Formula  Space group  Case  Theory  Remark  Result  lab value
rock-salt cadmium(II) telluride  -  +1.6% uniaxial deformation along [001]  HSE  -  average DOS within approximately ±0.2 eV of the Fermi level 0.319 states/eV per atom; avg. Fermi velocity v_F 5.160 10⁵ m/s; ΔE vs. the undeformed cell 1.183 meV atom⁻¹; σ_uniaxial (tensile > 0) 1.071 GPa  -
Co1 Ga4 Rh1 Sc2  Amm2  -  GGA-PBEsol  -  average DOS within approximately ±0.2 eV of the Fermi level 0.706 states/eV per atom  -
Ga2Al4P5As  P3m1  -  MGGAC  -  theoretical VBM–CBM gap 2.09 eV  -
Ag3 Cl1 I2  Imm2  -  HSE  doubtful: it includes the strain energy of another functional's geometry  formation enthalpy -0.50 eV per atom  -
Ac2SeTeH2  P-3m1  -  M06-SX  -  atomic volume 24.1 Å^3/atom  -
C1 Ga1 Mn1 Ti1  P-6m2  -  WC  -  average DOS within approximately ±0.2 eV of the Fermi level 0.573 states/eV per atom; spin polarisation near the Fermi level -30.16 %; maximum local spin moment 1.088 μB; magnetocrystalline anisotropy per atom (positive favours an easy axis over an easy plane) -0.036 meV atom⁻¹; K_MCA (> 0 for an easy axis) -0.483 MJ/m³; orbital moment of the most magnetic element 0.006 μB  -
Pd1 Se3 Sn1  C2/m  -  DD-RSH-CAM  -  theoretical VBM–CBM gap 1.54 eV  -
C6H9N5Pd  P-1  at 4 GPa  rVV10  doubtful  hole effective mass (harmonic mean over directions) 2.452 m_e  -
antifluorite rubidium(I) oxide  -  -  r²SCAN  -  theoretical VBM–CBM gap 1.82 eV  -
Ag5 Hf1 Mg4  P4/mmm  -  PET-OMat-S (machine-learned potential)  -  incompressibility 70 GPa  -
Se4 Sn1 Ta2  Imm2  (100) in-plane biaxial strain of +3.6%  r²SCAN  -  atomic volume 25.5 Å^3/atom  -
ZrNi7  P-6m2  on the lattice of NbNi7  PET-OMat-S (machine-learned potential)  -  incompressibility 206 GPa  -
C10H4N2S2  P-1  +1% biaxial strain in the (010) plane, other dimensions held  DD-r²SCANH  -  theoretical VBM–CBM gap 3.78 eV  -
Hf1 O4 Pb2  I4/mmm  -  r²SCAN  -  formation enthalpy -2.29 eV per atom  -
orpiment (arsenious sulfide)  -  -  evGW0@r²SCAN  -  theoretical lowest direct band-gap energy E_dir 3.199 eV  As2S3 (phase not stated): smallest direct gap 2.9 eV (single crystal, optical absorption and reflectivity)
Ba2LuWO6  P4/mmm  -1% uniaxial strain along [100]  r²SCAN  -  average DOS within approximately ±0.2 eV of the Fermi level 0.259 states/eV per atom; ΔE vs. the undeformed cell 1.168 meV atom⁻¹; σ_uniaxial (tensile > 0) -2.397 GPa  -